First-principles data

Task: estimate the r²SCAN result for Bi3SrBa4O12 in No. 229.
Answer: L* 46, CIELAB a* (+ red, − green) 1, color parameter b* -11 and C* 11

Q: What does r²SCAN give for Ga2SrBa2Si2 in No. 71?
A: The L* is 70, the CIELAB a* (+ red, − green) is 4, the color parameter b* is -5 and the C* is 6.

Task: estimate the r²SCAN result for GaCo2MnN in No. 123.
Answer: L* 71, CIELAB a* (+ red, − green) 6, color parameter b* 2 and C* 7

Task: estimate the r²SCAN result for Ni9FeTi2 in No. 123.
Answer: L* 85, CIELAB a* (+ red, − green) 0.00, color parameter b* 0.00 and C* 0.00

Q: What does r²SCAN give for Ir5Rh7 in No. 65?
A: The L* is 92, the CIELAB a* (+ red, − green) is -1, the color parameter b* is 2 and the C* is 2.

Task: estimate the r²SCAN result for Sc8Ge3BiTe4 in No. 166.
Answer: L* 69, CIELAB a* (+ red, − green) 6, color parameter b* 1 and C* 6

Q: What does r²SCAN give for Ta2SeS2 in No. 11?
A: The L* is 65, the CIELAB a* (+ red, − green) is -2, the color parameter b* is -2 and the C* is 3.

Q: What does r²SCAN give for YIrSi in P4/nmm?
A: The L* is 73, the CIELAB a* (+ red, − green) is 3, the color parameter b* is -1 and the C* is 3.